{"formula": "AlZnFe2(1 0 0)", "sg": "I-4m2, No. 119", "case": "film thickness 3.6 Å", "xc": "DFT (PBEsol)", "remark": "doubtful", "spin polarisation near the Fermi level [%]": 9.60}
{"formula": "Cu4AgCo(1 1 0)", "sg": "P4mm, No. 99", "case": "film thickness 7.3 Å", "xc": "hybrid DFT (HSE06)", "remark": "doubtful", "spin polarisation near the Fermi level [%]": -1.44}
{"formula": "GaFe5(1 0 0)", "sg": "C2/m, No. 12", "case": "film thickness 3.4 Å", "xc": "hybrid DFT (HSE06)", "remark": "doubtful", "spin polarisation near the Fermi level [%]": -10.56}
{"formula": "CoTiBa4O8", "sg": "Cmmm, No. 65", "xc": "DFT (PBEsol)", "spin polarisation near the Fermi level [%]": -64.81, "largest spin moment on one atom [μB]": 0.660}
{"formula": "Ag3Co4Ir(11-20)", "sg": "P3m1, No. 156", "case": "film thickness 4.0 Å", "xc": "DFT (PBEsol)", "remark": "doubtful", "spin polarisation near the Fermi level [%]": -43.43}
{"formula": "lacunar spinel GaMo4S8", "sg": "F-43m, No. 216", "xc": "TM", "spin polarisation near the Fermi level [%]": -17.24, "largest spin moment on one atom [μB]": 0.206}
{"formula": "L12 Pt3Ti", "case": "Cr_Ti defect, 1 of 8 replaced", "xc": "DFT (LDA)", "spin polarisation near the Fermi level [%]": 27.13, "net spin moment of the cell [μB]": 3.783, "largest spin moment on one atom [μB]": 3.131}
{"formula": "Mn2LaSiN(1 0 0)", "sg": "Cmcm, No. 63", "case": "film thickness 3.8 Å", "xc": "DFT (PBEsol)", "remark": "not the ground state; doubtful", "spin polarisation near the Fermi level [%]": -38.97}
{"formula": "Y2RuCo", "sg": "P4/mmm", "case": "Mn substituting for Co, 1 in 8", "xc": "DFT (r2SCAN)", "spin polarisation near the Fermi level [%]": -28.88, "largest spin moment on one atom [μB]": 3.991}
{"formula": "Ga2CrSb2(0 1 0)", "sg": "Ibam, No. 72", "case": "film thickness 11.7 Å", "xc": "hybrid DFT (HSE06)", "remark": "doubtful", "spin polarisation near the Fermi level [%]": 23.32}
{"formula": "AgCo3", "sg": "P-6m2, No. 187", "case": "Zn_Ag defect, 1 of 9 replaced", "xc": "DFT (r2SCAN)", "spin polarisation near the Fermi level [%]": -68.18}
{"formula": "PbCoIrO6", "sg": "P312, No. 149", "case": "Co_i^0 defect, 27 atoms/cell", "xc": "vdW-DF2", "spin polarisation near the Fermi level [%]": -2.68, "net spin moment of the cell [μB]": 2.955, "largest spin moment on one atom [μB]": 0.477}